Calculated properties

At the optB88-vdW level, In2PN (P4/mmm) shows an electronic DOS in a window of about ±0.2 eV centered on the Fermi energy of 0.452 states/eV per atom and an average Fermi velocity of 4.748 10⁵ m/s.
According to DFT-PBE, MnP-type nickel monosilicide has an electronic DOS in a window of about ±0.2 eV centered on the Fermi energy of 0.286 states/eV per atom.
According to DFT-PBE, a 2D form of HgSiCSe (under an in-plane biaxial strain of +1.5%) has an electronic DOS in a window of about ±0.2 eV centered on the Fermi energy of 0.402 states/eV per atom, a total energy per atom referenced to zero strain of 3.876 meV atom⁻¹ and an average in-plane stress (tensile positive) of 1.517 N/m.
According to PBE+D3(BJ), 1T-iridium ditelluride (+1.5% equibiaxial strain in (11-20)) has an electronic DOS in a window of about ±0.2 eV centered on the Fermi energy of 0.572 states/eV per atom, an average Fermi velocity of 5.812 10⁵ m/s, a total energy per atom referenced to zero strain of 3.104 meV atom⁻¹ and a mean in-plane stress σ_∥ (positive = tensile) of 1.361 GPa.
Experiment gives Mn3Si (Fm-3m) an ordered moment of 0.19 μB (D0_3, for Mn, 4.2 K, B/D sites). At the DFT-PBE level, Mn3Si (trimanganese silicide) (No. 225) (remark: doubtful) shows an electronic DOS in a window of about ±0.2 eV centered on the Fermi energy of 0.817 states/eV per atom, an average Fermi velocity of 1.869 10⁵ m/s, a spin polarization P close to the Fermi level of 84.32 % and a highest spin magnetic moment among all atomic sites of 2.368 Bohr magnetons.
At the SCAN level, HfSnO2S2 (No. 65) (under 16 GPa pressure) shows an electronic DOS in a window of about ±0.2 eV centered on the Fermi energy of 0.084 states/eV per atom.
At the LAK level, KBi2 (Fd-3m) (remark: doubtful) shows an electronic DOS in a window of about ±0.2 eV centered on the Fermi energy of 0.637 states/eV per atom.
At the DFT-PBEsol level, Sb3Se2S (No. 164) (lattice fixed to that of Bi3Se2S) (remark: doubtful) shows an electronic DOS in a window of about ±0.2 eV centered on the Fermi energy of 0.494 states/eV per atom.
At the DFT-PBE level, Ni2CuSn (No. 40) ((001) in-plane biaxial strain of +1%, no out-of-plane cell relaxation) shows an electronic DOS in a window of about ±0.2 eV centered on the Fermi energy of 0.658 states/eV per atom, a total energy per atom referenced to zero strain of 3.137 meV atom⁻¹ and a mean in-plane stress σ_∥ (positive = tensile) of 3.379 GPa.
According to DFT-PBE, InBAsBi (No. 160) has an electronic DOS in a window of about ±0.2 eV centered on the Fermi energy of 0.079 states/eV per atom.
At the DFT-PBE level, TiPtSi2 (No. 47) shows an electronic DOS in a window of about ±0.2 eV centered on the Fermi energy of 0.539 states/eV per atom and an average Fermi velocity of 4.635 10⁵ m/s.
At the PW91 level, ordered In0.5Ga0.5S (No. 123) shows an electronic DOS in a window of about ±0.2 eV centered on the Fermi energy of 0.396 states/eV per atom.
According to optB88-vdW, PtPdGe2 (No. 26) has an electronic DOS in a window of about ±0.2 eV centered on the Fermi energy of 0.279 states/eV per atom.
According to MS2, SnSi2 (No. 191) has an electronic DOS in a window of about ±0.2 eV centered on the Fermi energy of 0.554 states/eV per atom and an average Fermi velocity of 10.85 10⁵ m/s.
At the DFT-PBE level, Zr3ScN (Pm-3m) (at 1.5 GPa) shows an electronic DOS in a window of about ±0.2 eV centered on the Fermi energy of 0.890 states/eV per atom.
At the DFT-PBEsol level, K2TaBiO6 (P4/mmm) (remark: doubtful) shows an electronic DOS in a window of about ±0.2 eV centered on the Fermi energy of 0.211 states/eV per atom.